First-principles data

Task: estimate the HSE06 result for rutile MgF2 (P42/mnm).
Answer: calculated least direct gap 9.47 eV
As measured, MgF2 (P42/mnm) has a band gap of 12.0 eV.

Q: What does HSE06 give for Ba2ZnO2Te (P4/mmm)?
A: The calculated least direct gap is 0.88 eV.